[r2SCAN ΔSCF] HfZrO4 (space group Pc), N on O's site next to Sc on Hf's site, polar orthorhombic phase, Hf and Zr in alternate (001) planes, charge 0, on the O site with 2 Hf at 2.04 to 2.13 Å and 1 Zr at 2.17 Å, atom: O with 1 N at 1.52 Å, 1 Sc at 2.02 Å and 1 Zr at 2.13 Å, 1.5 Å from the defect (remark: such values missed their lab check): O 1s XPS chemical shift vs. the equivalent site in the defect-free crystal = 1.47 eV, O 1s core-level shift with respect to the site-averaged pristine bulk value = 1.25 eV, O 1s BE shift due to initial-state effects, relative to the same lattice site in the pristine bulk = 1.54 eV, ΔEB(O 1s) due to final-state effects (vs. the same site in the pristine host) = -0.07 eV
[r2SCAN with HSE06 band edges] rhombohedral AlLaO3 (space group R-3c), point defect Ru_La (remark: such peaks were too low in GaN): luminescence peak if a centre of charge -1 captures a hole radiatively = 1.79 eV
[rev-vdW-DF2] pristine Ru(0001) slab, band of the rock of CH3 bonded to two Ru (the higher in wavenumber of 2 such; one mode per cell) at the reacting site after the step AlMe3 → AlMe2* + Me*, slab model with a cell area of 1.0 nm² (remark: such values missed their lab check in r2SCAN+rVV10; the product may have lower forms): harmonic wavenumber = 771 cm-1
[DFT (r2SCAN)] 4H-SiC (space group P6_3mc), O_C-Si_C complex, 4H, +2 charge state, two C sites coordinated by 4 Si (1.88–1.90 Å) and by 4 Si (1.89 Å) respectively (remark: such values missed their lab check): initial-state C 1s core-level binding-energy shift relative to the perfect crystal, averaged over 2 atoms 2.7 Å from the defect center = 0.87 eV, initial-state C 1s core-level binding-energy shift relative to the perfect crystal, averaged over 2 atoms 2.8 Å from the defect center = 1.12 eV, C 1s XPS binding energy shift from the pristine host (initial-state approximation, one atom 3.4 Å away from the defect center) = 1.02 eV, C 1s XPS binding energy shift from the pristine host (initial-state approximation, one atom 3.9 Å away from the defect center) = 1.15 eV, initial-state C 1s core-level binding-energy shift relative to the perfect crystal, averaged over 2 atoms 4.0 Å from the defect center = 0.81 eV, initial-state C 1s core-level binding-energy shift relative to the perfect crystal, averaged over 2 atoms 4.4 Å from the defect center = 0.90 eV
[DD-PBE0 on HSE06 geometries] monoclinic ZrO2 (space group P2_1/c), Cl_O-Hf_Zr complex, charge 0, spin 1/2, on the O site with 3 Zr at a mean 2.09 Å, about C1 symmetry, nucleus: Zr with 7 O at 2.03 to 2.32 Å, 4.02 Å from the atom with the most spin (remark: hardly checked against measurements for such a metal; the orbital term is left out, and may be large; the isotropic part lacks core polarization): ⁹¹Zr dipolar hyperfine term T (A∥ = a_iso + 2T) = 0.85 MHz
[PBEsol + Kubo-Greenwood] Ta (space group Im-3m), rhodium atoms randomly occupying tantalum lattice sites, 3.0 defects per 100 lattice sites, static lattice, directionally averaged: residual resistivity ρ0 = 7.2 μΩ·cm, ratio of residual resistivity ρ0 to defect content = 2.4 μΩ cm per % of sites
[HSE06 (relaxed in HSE06)] H_O centre in a-In2O3 computed in 150-atom cells (remark: a learned potential made the glass; not checked against measurements): standard deviation over sites of the reaction energy per H for filling the vacancy from H2 gas, charge state 0 empty and +1 filled, Fermi level at the CBM = 0.59 eV, standard deviation over sites of the reaction energy per H for filling the vacancy from H2 gas, charge state +2 empty and +1 filled, Fermi level at the CBM = 0.27 eV
[DFT (PBEsol)] α-cristobalite SiO2(101) surface with 4.9 single silanol groups per nm², band of the antisymmetric deformation of CH3 bonded to N (4 modes per cell) at the reacting site after the step O-HfCl3* + Me2NNH2 → O-HfCl2(NHNMe2)* + HCl (earlier: HfCl4 binds at O-H and loses Cl as HCl), slab model with a cell area of 1.6 nm² (remark: not checked against measurements; the product may have lower forms): IIR per cell (E ⊥ surface) = 18 km/mol